First-principles data

Sr₅AuZn₄ in #123; r²SCAN; bare intraband plasma frequency ħω_p: 4.69 eV; minimum unscreened plasma energy over polarizations: 4.45 eV; lowest bulk plasmon energy: 6.94 eV; plasmonic quality factor −ε1/ε2 at 633 nm: 0.56; solar energy absorption of an opaque layer: 32 %; daylight transmission at 10 nm thickness: 45 %
HfTaFeCo in #216; r²SCAN; volume-specific absorption cross-section σ_abs/V of a small sphere in H₂O (400–700 nm): 11 μm²/μm³; volume-specific absorption cross-section σ_abs/V of a small sphere in H₂O (700–1350 nm): 6.1 μm²/μm³
Y2Ni4Ga3Sn in P-4m2, 119Sn Mössbauer spectrum; r²SCAN; isomer shift (IS) at the Sn site relative to CaSnO₃ or SnO₂: 1.57 mm/s; Mössbauer quadrupole splitting of tin: 0.81 mm/s; EFG tensor eigenvalue Vzz for Sn: -9.81 ×10²¹ V/m²; EFG asymmetry parameter η at the Sn site: 0.00
Ba₄ZnSi₃ in #25; r²SCAN; bulk modulus: 28 GPa
CuAl in #198; r²SCAN; electronic DOS at the Fermi energy: 0.24 per eV per atom
Sc₂US₄ in #63; r²SCAN; mean atomic volume: 21 Å³/atom
La₂MnAlS₆ in #14; r²SCAN; Al–S nearest-neighbor distance: 2.32 angstrom; Mn–S nearest-neighbor distance: 2.36 angstrom; La–S nearest-neighbor distance: 2.90 angstrom
VNi6Ge in P4/mmm; r²SCAN; electronic DOS at the Fermi energy: 0.65 per eV per atom